Simulation summary

Formula & Functional & Shortest bond from adsorbate C to surface Al [Å] & Shortest bond from adsorbate N to surface Al [Å] & C-H bond length within the adsorbate [Å] & C-N bond length within the adsorbate [Å] \\
\hline
CH2NCH2 adsorbed on Al-terminated Ni2Al3(10-11) & rev-vdW-DF2 & 2.12 & 1.93 & 1.10 & 1.42 \\